First-principles data

W at the (11-22)[1-100] symmetric tilt grain boundary in hcp Ru, substituting for Ru 1.2 Å from the boundary plane, one solute atom per 0.95 nm²
functional: r2SCAN meta-GGA
remark: this method missed its lab check
segregation energy from a substitutional site in bulk Ru (negative if bound): -0.06 eV

interfacial S in the Ru(0001)/Ti-TiN(111) coincidence interface (Ti-terminated TiN), Γ = 1/1.01 atoms/nm², 16:13 interface supercell, twisted by 13.9°, TiN lattice strained 0.3% and 0.3%
functional: DFT (PBEsol)
remark: not checked against measurements; an idealized interface, with no sites tried inside the TiN
segregation energy from a substitutional site in bulk Ru (negative if bound) (most stable site): -1.88 eV